Relaxed structures from a DFT study of interstitial C near the interface of amorphous HfO2 on amorphous InGaZn4O7

They can include metastable forms and reference structures, such as a clean host or a free molecule. Learned potentials proposed many of the starting structures, and made any amorphous part.

A periodic cell (CGa11Hf40In11O157Zn44, charge +4), relaxed in r2SCAN:
264
Lattice="11 0 0 0 11 0 0 0 26.5684" pbc="T T T"
O 4.272 8.669 0.354
O 10.973 7.122 0.582
O 9.61 9.541 0.702
O 2.904 6.549 0.763
In 1.183 2.492 0.861
O 6.693 8.833 0.959
Zn 7.415 7.015 1.138
Zn 3.299 0.218 1.182
Zn 5.958 1.688 1.337
O 6.139 5.558 1.324
O 1.413 4.466 1.519
Zn 2.773 8.3 1.666
In 7.936 10.336 1.691
O 5.123 10.926 1.739
Zn 4.403 6.01 1.946
O 1.94 9.963 1.95
O 10.641 1.823 2.096
Zn 10.256 8.066 2.148
O 5.276 3.184 2.325
O 7.597 1.266 2.546
O 2.525 1.543 2.515
O 8.715 4.191 2.523
Zn 5.43 9.007 2.501
Zn 6.733 4.365 2.747
Ga 9.009 2.425 2.754
O 8.536 7.275 2.752
Zn 1.621 5.322 3.194
O 4.087 7.773 3.151
Ga 2.045 10.915 3.489
In 3.691 3.057 3.586
O 3.655 5.25 3.599
O 0.307 6.673 3.634
O 6.959 9.786 3.597
Zn 0.463 2.388 3.79
O 10.205 9.265 3.877
In 9.059 5.684 4.049
Zn 6.099 0.424 4.149
O 1.748 3.63 4.352
O 9.596 2.044 4.544
Zn 8.236 8.642 4.456
O 7.127 4.783 4.635
Zn 9.958 0.085 4.676
O 1.943 9.086 4.672
O 3.582 10.497 4.664
O 0.933 0.664 4.786
Ga 3.914 6.698 4.758
Ga 0.319 8.077 4.805
O 5.051 1.961 4.877
C 3.005 9.529 5.301
Zn 6.321 3.295 5.506
O 8.384 7.154 5.637
O 5.342 7.269 5.713
O 10.122 4.993 5.785
Zn 1.108 4.741 5.873
O 2.55 6.156 6.094
O 8.877 10.376 6.098
Zn 9.503 3.172 6.19
Zn 6.701 5.994 6.189
O 6.091 10.831 6.233
O 3.396 9.06 6.396
Ga 1.176 1.326 6.533
Zn 4.644 1.134 6.638
O 0.156 7.926 6.596
Zn 5.798 8.924 6.563
O 7.732 2.445 6.799
Ga 7.705 0.522 6.946
O 0.544 3.023 6.851
O 5.337 4.434 6.861
O 2.818 0.769 7.138
In 9.511 6.595 7.34
Zn 10.222 9.602 7.373
Zn 3.765 5.302 7.533
Zn 2.003 7.651 7.546
O 0.025 0.39 7.622
O 7.659 5.494 7.949
O 6.422 8.353 8.312
O 5.13 1.955 8.396
In 6.538 3.601 8.434
Ga 2.588 10.604 8.589
O 7.677 0.285 8.746
Zn 0.663 3.89 8.677
O 10.747 5.594 8.695
O 9.442 8.412 8.727
O 1.471 9.183 8.693
O 2.619 4.199 8.847
O 3.476 6.931 8.772
Zn 3.379 2.468 9.266
Ga 0.168 1.028 9.364
Zn 4.681 8.378 9.355
O 4.162 10.258 9.534
Zn 5.729 0.553 9.597
In 6.776 6.445 9.602
O 2.008 0.973 9.749
O 10.619 2.685 9.783
In 7.739 9.362 9.808
O 5.321 4.911 9.97
In 10.993 8.989 10.286
O 10.131 10.909 10.33
O 7.346 3.156 10.405
Ga 10.348 5.943 10.446
Zn 8.224 1.384 10.455
In 3.267 5.578 10.451
O 8.484 6.15 10.842
O 6.063 8.014 10.795
O 4.117 2.099 11.048
O 0.645 7.147 10.953
O 6.88 0 11.078
Zn 5.588 3.407 11.394
O 8.989 8.896 11.484
In 3.373 0.024 11.56
Zn 8.454 4.308 11.632
O 10.459 4.6 11.721
Zn 10.797 2.668 11.76
O 1.613 9.853 11.83
O 3.721 6.947 12.048
O 2.319 4.611 12.074
Zn 2.084 8.017 12.157
Zn 9.47 10.669 12.218
O 9.099 1.635 12.264
Zn 2.766 2.692 12.43
Zn 8.336 7.414 12.538
Ga 5.193 7.975 12.524
O 4.735 9.762 12.57
Zn 6.393 10.812 12.946
O 1.023 1.874 12.99
Zn 0.563 5.478 13.106
O 5.15 4.053 13.169
O 6.565 7.058 13.38
O 3.718 0.973 13.467
O 8.198 4.14 13.553
Zn 3.495 5.148 13.618
O 1.386 7.169 13.735
Zn 1.047 10.947 13.717
O 6.554 1.646 13.772
Ga 8.285 2.309 13.844
O 9.568 6.693 13.877
O 10.23 10.025 13.863
Zn 6.5 5.119 13.975
Zn 10.747 8.172 14.316
O 7.17 9.614 14.28
O 2.975 3.24 14.431
Zn 4.084 10.286 14.613
Hf 4.83 2.261 14.697
O 10.942 4.316 14.67
O 4.519 8.242 14.719
O 2.17 9.775 14.868
Hf 1.16 2.751 15.029
O 9.314 1.557 15.17
Hf 9.288 5.31 15.367
O 3.1 5.804 15.423
Hf 2.562 7.762 15.39
Hf 8.75 10.374 15.355
Hf 6.504 7.88 15.497
O 0.992 0.917 15.646
O 7.264 5.935 15.611
O 4.776 0.697 16.019
O 5.139 3.796 16.032
O 0.627 7.955 16.145
O 8.471 8.382 16.103
O 8.216 3.803 16.249
O 7.547 0.486 16.561
O 10.252 10.044 16.612
O 1.838 3.377 16.871
Hf 1.308 10.311 16.887
O 5.341 6.531 17.023
O 5.877 9.089 17.01
Hf 3.411 4.7 17.107
Hf 8.75 2.095 17.207
O 9.799 6.053 17.179
O 2.888 8.781 17.178
Hf 6.594 4.73 17.374
Hf 10.061 8.074 17.431
Hf 5.848 0.048 17.655
O 1.925 0.716 18.134
O 10.225 3.525 18.158
Hf 4.444 7.911 18.176
O 10.139 1.044 18.32
O 7.277 2.861 18.353
O 2.979 6.222 18.375
O 4.876 4.231 18.501
Hf 0.908 2.336 18.56
O 0.296 9.392 18.657
O 7.654 5.817 18.788
O 8.745 8.669 18.946
O 7.476 0.234 19.028
O 4.711 9.866 18.961
O 5.105 1.478 19.231
Hf 9.528 5.122 19.238
O 2.28 3.77 19.35
O 0.317 6.819 19.437
Hf 9.362 10.612 19.554
O 5.615 7.425 19.837
Hf 4.179 3.217 20.096
Hf 1.855 5.641 20.175
Hf 7.172 1.942 20.269
Hf 7.642 7.677 20.293
Hf 1.004 8.7 20.38
O 2.359 10.247 20.542
Hf 4.323 10.948 20.541
O 0.571 1.983 20.583
O 8.544 3.665 20.557
O 2.722 7.577 20.684
O 10.887 4.628 20.839
O 8.95 1.103 20.882
O 9.015 6.444 20.91
O 5.898 3.356 21.131
O 10.827 10.304 21.101
O 3.276 1.627 21.156
O 3.662 5.067 21.18
O 8.29 9.502 21.347
O 6.134 0.482 21.453
Hf 4.663 7.402 21.637
Hf 9.951 2.698 21.653
Hf 1.546 0.634 21.775
O 4.653 9.435 21.922
O 10.907 7.934 22.137
O 6.662 7.934 22.206
O 1.459 5.897 22.362
Hf 10.235 5.857 22.453
O 5.595 5.821 22.737
Hf 6.524 10.028 22.743
O 7.897 2.436 22.848
Hf 9.728 9.838 22.846
Hf 6.753 4.09 22.858
O 10.927 1.239 23.05
O 1.594 9.684 23.011
O 2.203 3.422 23.239
Hf 3.433 4.942 23.218
O 8.254 5.545 23.242
O 10.394 3.87 23.352
O 3.56 7.221 23.39
Hf 1.524 7.649 23.461
O 2.442 0.969 23.729
O 4.882 3.479 23.707
O 8.187 10.88 23.677
O 8.753 8.263 23.852
Hf 7.057 6.998 24.113
O 5.646 0.408 24.262
Hf 0.873 2.579 24.372
O 10.982 6.68 24.535
O 5.843 8.718 24.608
Hf 7.453 1.564 24.772
Hf 4.065 1.918 24.756
O 10.687 9.741 24.784
Hf 1.773 10.42 24.908
O 7.385 3.755 24.968
O 2.56 5.687 24.988
Zn 9.304 3.854 25.103
O 5.51 6.081 25.315
O 2.147 8.457 25.283
Hf 3.918 7.258 25.543
O 9.248 1.835 25.561
Hf 9.805 8.019 25.654
O 2.606 2.754 25.839
O 3.607 0.026 25.858
O 0.141 3.925 25.859
O 8.18 6.889 25.912
O 0.809 0.922 25.954
O 5.57 2.375 26.105
Hf 5.558 10.063 26.101
Zn 9.989 0.184 26.173
Zn 6.019 4.388 26.246
O 7.224 0.221 26.429
Hf 1.147 5.644 26.458

A periodic cell (CGa11Hf40In11O157Zn44, charge +3, net moment 1 μB), relaxed in r2SCAN:
264
Lattice="11 0 0 0 11 0 0 0 26.5684" pbc="T T T"
O 4.341 8.755 0.014
O 2.905 6.589 0.574
O 10.948 7.212 0.602
In 1.391 2.673 0.759
O 6.742 8.963 0.894
O 9.723 9.554 0.937
Zn 0.087 10.906 1.031
Zn 7.272 7.124 1.094
Zn 2.771 8.511 1.192
O 5.367 0.126 1.353
Zn 5.969 1.98 1.433
O 1.303 4.609 1.405
O 6.118 5.559 1.353
Zn 3.459 0.381 1.535
In 7.935 10.547 1.535
Zn 4.333 6.045 1.803
O 1.807 10.053 1.935
O 10.809 1.699 1.951
O 7.783 1.514 2.141
Zn 10.111 7.988 2.192
O 2.594 1.937 2.348
Zn 5.46 9.359 2.415
O 8.855 4.192 2.553
O 4.24 7.904 2.63
Ga 9.228 2.428 2.682
Zn 6.885 4.476 2.733
O 8.385 7.228 2.848
O 5.52 3.177 2.891
Zn 1.468 5.272 3.136
Zn 0.87 1.951 3.604
O 3.414 5.524 3.563
O 7.014 10.028 3.555
O 4.003 10.584 3.63
In 3.69 3.17 3.73
O 0.081 6.466 3.762
Ga 2.267 10.176 3.8
O 10.175 9.153 3.928
In 9.082 5.625 4.043
Ga 3.55 7.271 4.176
O 1.679 3.594 4.325
Zn 8.13 8.639 4.317
Zn 5.659 0.212 4.417
O 9.8 1.939 4.449
O 2.081 8.433 4.467
O 7.155 4.841 4.705
Zn 9.946 10.976 4.675
O 1.088 0.332 4.764
Ga 0.316 7.965 4.836
O 4.851 1.992 5.159
Zn 6.246 3.285 5.379
Zn 0.691 4.376 5.721
O 4.622 7.649 5.705
O 9.866 4.947 5.934
O 7.776 7.508 5.935
Zn 9.412 2.979 6.112
O 8.845 10.384 6.142
Zn 6.648 5.922 6.277
O 6.055 10.728 6.354
Ga 1.18 1.095 6.512
C 3.667 7.813 6.636
O 10.898 7.861 6.585
O 2.782 6.872 6.696
Zn 6.469 8.843 6.676
Zn 4.586 1.04 6.82
O 7.648 2.406 6.761
O 0.481 2.808 6.859
O 5.338 4.589 6.915
Ga 7.664 0.512 6.975
O 2.791 0.448 7.104
O 3.728 8.829 7.346
In 9.37 6.624 7.417
Zn 10.155 9.535 7.429
O 10.986 0.284 7.646
Zn 3.835 5.254 7.872
O 7.703 5.419 8.059
In 6.557 3.538 8.441
O 5.109 1.937 8.48
Zn 1.529 7.204 8.45
O 6.402 8.184 8.47
Zn 0.691 3.861 8.626
Ga 2.604 10.334 8.593
O 10.997 5.752 8.67
O 7.609 0.216 8.776
O 9.369 8.382 8.836
O 1.294 9.088 8.836
O 2.626 4.107 8.936
O 3.406 6.795 9.205
Zn 3.321 2.341 9.335
Ga 0.196 0.979 9.351
Zn 4.66 8.305 9.503
Zn 5.709 0.503 9.668
O 2.026 0.823 9.708
In 6.786 6.368 9.727
O 4.149 10.19 9.673
O 10.699 2.666 9.764
In 7.683 9.305 9.927
O 5.362 4.798 10.016
O 7.39 3.072 10.416
O 10.08 10.987 10.4
Zn 8.277 1.298 10.471
Ga 10.408 5.919 10.463
In 10.913 9.043 10.472
In 3.383 5.379 10.717
O 8.556 6.114 10.867
O 0.678 7.155 10.931
O 6.075 7.938 10.94
O 4.117 2.034 11.097
O 6.891 10.97 11.147
Zn 5.664 3.243 11.456
Zn 8.509 4.232 11.624
O 8.993 8.912 11.587
In 3.366 10.951 11.609
O 10.506 4.549 11.694
Zn 10.832 2.608 11.752
O 1.604 9.776 11.891
O 2.276 4.506 12.206
Zn 2.119 7.927 12.177
O 9.107 1.645 12.322
O 3.76 6.827 12.271
Zn 9.424 10.701 12.346
Zn 2.787 2.593 12.502
Zn 8.36 7.378 12.586
O 4.749 9.725 12.632
Ga 5.199 7.934 12.69
O 1.03 1.776 12.987
Zn 6.404 10.781 13.023
O 5.147 4.004 13.178
Zn 0.551 5.42 13.156
O 3.741 0.928 13.504
O 8.194 4.108 13.532
O 6.63 7.021 13.452
Zn 3.498 5.077 13.731
Zn 1.059 10.862 13.742
O 6.562 1.637 13.803
O 1.394 7.112 13.757
Ga 8.299 2.288 13.921
O 9.626 6.614 13.853
O 10.246 9.963 13.923
Zn 6.501 5.085 13.964
O 7.216 9.592 14.332
Zn 10.758 8.104 14.373
O 2.973 3.167 14.47
O 10.922 4.211 14.643
Hf 4.834 2.228 14.743
O 4.582 8.192 14.739
Zn 4.115 10.249 14.659
O 2.213 9.713 14.86
Hf 1.14 2.658 15.027
O 9.358 1.503 15.206
Hf 9.273 5.225 15.327
Hf 2.606 7.708 15.394
Hf 8.801 10.29 15.448
O 3.086 5.748 15.5
O 7.272 5.865 15.62
Hf 6.571 7.831 15.573
O 1.003 0.828 15.652
O 4.792 0.666 16.049
O 5.104 3.77 16.072
O 8.54 8.291 16.112
O 8.178 3.709 16.183
O 0.689 7.896 16.156
O 7.578 0.437 16.592
O 10.301 9.945 16.717
O 1.826 3.295 16.84
Hf 1.359 10.236 16.903
O 5.403 6.567 17.025
O 9.798 5.965 17.091
O 2.958 8.768 17.142
O 5.94 9.089 17.065
Hf 8.753 2.067 17.236
Hf 3.366 4.636 17.181
Hf 6.602 4.705 17.366
Hf 10.192 7.941 17.519
Hf 5.868 0.057 17.698
O 1.964 0.657 18.136
O 10.248 3.477 18.062
Hf 4.493 7.928 18.183
O 10.165 0.997 18.315
O 7.267 2.876 18.34
O 2.975 6.248 18.372
Hf 0.914 2.269 18.519
O 4.901 4.295 18.516
O 7.696 5.852 18.742
O 0.515 9.235 18.67
O 8.808 8.642 18.913
O 4.709 9.894 18.987
O 7.471 0.277 19.06
O 5.126 1.512 19.24
O 2.317 3.817 19.217
Hf 9.591 5.091 19.157
O 0.181 6.646 19.194
Hf 9.328 10.598 19.575
O 5.589 7.365 19.836
Hf 4.192 3.26 20.096
Hf 1.804 5.678 20.079
Hf 7.651 7.593 20.193
Hf 7.2 2.006 20.334
O 8.638 3.639 20.393
O 0.605 2.011 20.518
Hf 1.14 8.892 20.483
Hf 4.395 0.009 20.586
O 2.692 7.547 20.705
O 2.434 10.388 20.69
O 10.922 4.652 20.78
O 8.97 1.129 20.867
O 8.968 6.366 20.93
O 10.847 10.385 21.037
O 5.897 3.458 21.127
O 3.359 1.729 21.176
O 3.517 4.959 21.265
O 8.345 9.482 21.261
O 6.174 0.543 21.502
Hf 9.987 2.758 21.562
Hf 4.683 7.345 21.684
O 4.808 9.402 21.81
Hf 1.612 0.856 21.884
O 6.758 7.852 22.1
O 10.942 7.944 22.058
O 1.364 5.892 22.366
Hf 10.18 5.895 22.449
Hf 6.721 9.91 22.557
O 7.842 2.566 22.686
O 5.641 5.892 22.796
O 1.624 3.068 22.852
Hf 9.942 9.898 22.862
O 10.848 1.113 23.038
Hf 6.482 4.073 22.99
O 1.43 9.721 22.998
Hf 2.819 4.536 23.146
O 10.26 3.943 23.244
O 3.561 7.553 23.384
O 8.24 5.487 23.456
Hf 1.515 7.681 23.469
O 8.278 10.909 23.474
O 2.604 0.871 23.741
O 4.553 3.481 23.66
O 8.833 8.3 23.8
Hf 7.117 7.091 24.112
O 5.639 0.752 24.437
O 6.103 8.943 24.415
Hf 0.371 2.556 24.498
O 10.941 6.771 24.546
Hf 7.746 1.495 24.586
O 2.441 5.784 24.766
O 10.698 9.795 24.819
Hf 4.024 1.945 24.947
Zn 9.03 4.212 24.947
Hf 1.757 10.486 24.932
O 7.085 3.564 24.991
O 9.469 2.168 25.186
O 2.045 8.502 25.34
O 2.264 3.039 25.431
O 5.61 6.223 25.36
Hf 3.921 7.244 25.388
Hf 9.817 8.171 25.669
O 10.893 4.203 25.78
O 8.198 7.006 25.94
O 3.501 0.166 26.032
Hf 5.616 10.25 25.969
O 0.81 0.935 26.072
O 7.441 0.242 26.17
Zn 5.861 4.463 26.246
Hf 1.04 5.769 26.32
O 4.916 2.785 26.563

A periodic cell (CGa11Hf40In11O157Zn44, charge +4), relaxed in r2SCAN:
264
Lattice="11 0 0 0 11 0 0 0 26.5684" pbc="T T T"
O 4.353 8.755 0.035
O 2.911 6.588 0.587
O 10.956 7.241 0.643
In 1.407 2.677 0.743
O 6.772 8.949 0.896
O 9.71 9.602 0.933
Zn 0.089 10.93 1.014
Zn 7.295 7.11 1.087
Zn 2.76 8.51 1.178
O 5.382 0.111 1.369
Zn 5.973 1.976 1.415
O 1.281 4.609 1.393
O 6.149 5.552 1.358
Zn 3.468 0.365 1.534
In 7.913 10.57 1.536
Zn 4.365 6.053 1.788
O 1.8 10.046 1.94
O 10.818 1.707 1.959
O 7.783 1.526 2.167
Zn 10.081 8.081 2.165
O 2.609 1.935 2.33
Zn 5.475 9.335 2.397
O 8.872 4.18 2.619
O 4.261 7.893 2.639
Ga 9.242 2.413 2.716
Zn 6.897 4.452 2.731
O 5.524 3.162 2.88
O 8.45 7.217 2.886
Zn 1.55 5.227 3.101
Zn 0.901 1.932 3.589
O 3.464 5.502 3.567
O 7.026 10.006 3.56
O 3.991 10.577 3.636
In 3.706 3.145 3.727
Ga 2.262 10.143 3.8
O 10.245 9.067 3.943
In 9.055 5.616 4.105
O 0.22 6.178 4.137
Ga 3.587 7.249 4.181
O 1.71 3.553 4.339
Zn 5.657 0.186 4.404
Zn 8.152 8.646 4.356
O 9.814 1.899 4.474
O 2.094 8.387 4.451
O 7.103 4.852 4.702
Zn 10.002 10.929 4.7
O 1.093 0.316 4.768
Ga 0.36 7.881 4.883
O 4.867 1.976 5.155
Zn 6.254 3.272 5.378
Zn 0.577 4.458 5.579
O 4.614 7.617 5.738
O 7.764 7.488 5.945
O 9.738 4.899 6.011
Zn 9.423 2.926 6.149
O 8.844 10.342 6.121
Zn 6.623 5.911 6.293
O 6.047 10.705 6.343
Ga 1.175 1.148 6.498
O 10.871 7.852 6.613
O 2.76 6.848 6.719
C 3.635 7.796 6.651
Zn 6.435 8.819 6.679
Zn 4.587 1.026 6.813
O 7.64 2.376 6.761
O 0.496 2.876 6.806
O 5.321 4.573 6.925
Ga 7.662 0.477 6.961
O 2.775 0.483 7.1
O 3.675 8.832 7.33
In 9.341 6.624 7.445
Zn 10.187 9.54 7.449
O 10.943 0.347 7.606
Zn 3.828 5.264 7.88
O 7.667 5.421 8.079
In 6.54 3.535 8.445
O 5.101 1.932 8.47
Zn 1.51 7.216 8.535
O 6.375 8.173 8.471
Zn 0.685 3.869 8.596
Ga 2.583 10.351 8.581
O 10.976 5.745 8.666
O 7.595 0.199 8.762
O 9.348 8.387 8.836
O 1.24 9.129 8.796
O 2.617 4.114 8.929
O 3.399 6.806 9.218
Ga 0.176 0.995 9.333
Zn 3.31 2.348 9.329
Zn 4.651 8.316 9.523
Zn 5.695 0.508 9.669
O 2.003 0.838 9.69
O 10.688 2.684 9.743
In 6.771 6.368 9.749
O 4.125 10.196 9.659
In 7.672 9.304 9.926
O 5.353 4.795 10.013
O 10.059 0 10.378
O 7.383 3.07 10.404
Zn 8.269 1.295 10.465
Ga 10.406 5.92 10.463
In 10.904 9.064 10.484
In 3.384 5.377 10.723
O 8.556 6.117 10.864
O 0.704 7.164 10.855
O 6.075 7.948 10.944
O 4.114 2.029 11.082
O 6.88 10.973 11.137
Zn 5.665 3.229 11.464
Zn 8.508 4.233 11.622
O 8.994 8.919 11.584
In 3.355 10.954 11.608
Zn 10.832 2.614 11.74
O 10.508 4.556 11.691
O 1.595 9.772 11.865
O 2.275 4.502 12.201
Zn 2.119 7.928 12.165
O 9.102 1.655 12.311
O 3.759 6.833 12.261
Zn 9.413 10.714 12.348
Zn 2.787 2.591 12.502
Zn 8.357 7.39 12.596
O 4.744 9.73 12.617
Ga 5.192 7.94 12.707
O 1.026 1.777 12.976
Zn 6.395 10.787 13.021
O 5.141 4.01 13.168
Zn 0.544 5.418 13.166
O 6.628 7.019 13.447
O 3.738 0.933 13.494
O 8.187 4.111 13.523
Zn 3.493 5.075 13.731
O 1.388 7.114 13.736
O 6.557 1.645 13.786
O 9.629 6.615 13.845
Zn 1.048 10.874 13.751
Ga 8.297 2.293 13.92
O 10.245 9.966 13.911
Zn 6.496 5.084 13.967
O 7.222 9.594 14.315
Zn 10.756 8.108 14.373
O 2.971 3.168 14.466
O 10.916 4.211 14.639
Hf 4.833 2.233 14.743
O 4.584 8.198 14.724
Zn 4.108 10.255 14.659
O 2.207 9.712 14.844
Hf 1.139 2.663 15.028
O 9.359 1.502 15.196
Hf 9.271 5.231 15.329
Hf 2.601 7.712 15.387
Hf 8.801 10.292 15.444
O 3.082 5.752 15.494
O 1.008 0.832 15.647
O 7.273 5.868 15.617
Hf 6.572 7.833 15.572
O 4.79 0.668 16.041
O 5.105 3.776 16.062
O 0.69 7.883 16.148
O 8.539 8.294 16.107
O 8.179 3.708 16.173
O 7.576 0.441 16.582
O 10.311 9.942 16.701
O 1.824 3.303 16.836
Hf 1.365 10.243 16.905
O 5.402 6.572 17.018
O 9.799 5.969 17.092
O 2.962 8.774 17.129
O 5.94 9.094 17.058
Hf 8.754 2.068 17.232
Hf 3.365 4.644 17.18
Hf 6.603 4.708 17.365
Hf 10.195 7.946 17.517
Hf 5.868 0.061 17.694
O 1.968 0.665 18.133
O 10.246 3.479 18.06
Hf 4.494 7.933 18.18
O 10.168 0.996 18.307
O 7.269 2.882 18.334
O 2.976 6.256 18.371
Hf 0.914 2.275 18.517
O 4.9 4.297 18.509
O 7.695 5.856 18.738
O 0.519 9.242 18.664
O 8.81 8.649 18.91
O 4.71 9.898 18.982
O 7.476 0.284 19.051
O 5.129 1.516 19.237
O 2.319 3.824 19.212
Hf 9.59 5.097 19.152
O 0.185 6.656 19.196
Hf 9.33 10.604 19.573
O 5.589 7.372 19.836
Hf 4.192 3.264 20.092
Hf 1.809 5.684 20.077
Hf 7.651 7.601 20.19
Hf 7.2 2.01 20.326
O 8.638 3.644 20.39
O 0.605 2.014 20.516
Hf 1.138 8.893 20.48
Hf 4.396 0.012 20.582
O 2.691 7.55 20.713
O 2.435 10.387 20.689
O 10.923 4.66 20.779
O 8.97 1.133 20.864
O 8.97 6.372 20.921
O 10.85 10.387 21.037
O 5.899 3.464 21.12
O 3.36 1.732 21.171
O 3.517 4.961 21.268
O 8.348 9.49 21.264
O 6.178 0.546 21.495
Hf 9.986 2.762 21.557
Hf 4.686 7.354 21.686
O 4.811 9.408 21.812
Hf 1.615 0.859 21.879
O 6.763 7.859 22.102
O 10.941 7.946 22.067
O 1.365 5.896 22.376
Hf 10.183 5.897 22.432
Hf 6.722 9.92 22.558
O 7.846 2.571 22.685
O 1.629 3.072 22.847
O 5.642 5.902 22.808
Hf 9.945 9.908 22.863
O 10.853 1.115 23.04
Hf 6.486 4.08 22.979
O 1.432 9.722 23.002
Hf 2.822 4.54 23.149
O 10.262 3.946 23.24
O 8.248 5.497 23.446
O 3.566 7.564 23.39
Hf 1.521 7.685 23.471
O 8.28 10.914 23.481
O 2.613 0.87 23.737
O 4.561 3.485 23.655
O 8.833 8.312 23.814
Hf 7.122 7.092 24.111
O 5.641 0.745 24.422
O 6.099 8.941 24.423
Hf 0.373 2.569 24.489
Hf 7.752 1.509 24.58
O 10.952 6.789 24.574
O 2.448 5.795 24.774
O 10.704 9.807 24.826
Hf 4.031 1.945 24.931
Zn 9.036 4.226 24.941
Hf 1.762 10.49 24.929
O 7.091 3.575 24.983
O 9.474 2.177 25.188
O 2.274 3.045 25.418
O 5.618 6.231 25.375
Hf 3.93 7.252 25.389
O 2.055 8.509 25.352
Hf 9.819 8.182 25.665
O 10.903 4.221 25.771
O 8.218 6.99 25.941
O 3.514 0.167 26.035
Hf 5.616 10.255 25.959
O 0.824 0.947 26.073
O 7.423 0.271 26.179
Zn 5.866 4.463 26.237
Hf 1.036 5.793 26.317
O 4.925 2.783 26.554
